Calculated properties

1. AlP3N4 (Imm2): LDA (remark: doubtful: it includes the strain energy of another functional's geometry) formation energy from the elements -0.2 eV per atom
2. Sc2Ge2Te5 (P-3m1): LDA (remark: doubtful: it includes the strain energy of another functional's geometry) formation energy from the elements -0.7 eV per atom
3. titanium niobium nitride (Ti5Nb2N7) (C2/m), C2/m ordering, 38% unlike pairs: PBE formation energy from the elements -1.5 eV per atom
4. barium lead ruthenium oxide (BaPbRu2O6) (Imm2): LAK (remark: doubtful: it includes the strain energy of another functional's geometry) formation energy from the elements -1.7 eV per atom
5. In2AlP2Sb (P3m1): PBE formation energy from the elements -0.2 eV per atom
6. Pb2TiSnO6 (P4/mmm): r²SCAN+rVV10 (remark: doubtful: it includes the strain energy of another functional's geometry) formation energy from the elements -2.2 eV per atom
7. LiZn (Pm-3m): PBEsol formation energy from the elements -0.1 eV per atom
8. Mo2GeC (P3m1): LDA formation energy from the elements 0.4 eV per atom
9. ZrIr6Ge3Si3 (P-6m2): PBE formation energy from the elements -0.3 eV per atom
10. Ta2NbCrV2C4 (Pm): revTPSS (remark: doubtful) formation energy from the elements -0.5 eV per atom
11. tin beryllium sulfide (SnBeS2) (P-6m2): r²SCAN+rVV10+SOC (remark: doubtful: it includes the strain energy of another functional's geometry) formation energy from the elements -0.7 eV per atom
12. potassium sodium niobium sulfide (K2NaNb3S9) (P3m1): PBE formation energy from the elements -0.9 eV per atom
13. tin antimonide (P63/mmc): LDA (remark: doubtful: it includes the strain energy of another functional's geometry) formation energy from the elements 0.0 eV per atom
14. barium lead zirconium oxide (BaPbZr2O6) (Cmcm): r2SCAN formation energy from the elements -3.2 eV per atom
15. half-Heusler VNiAs: PBE formation energy from the elements -0.2 eV per atom
16. WP (P63/mmc): r2SCAN formation energy from the elements 0.3 eV per atom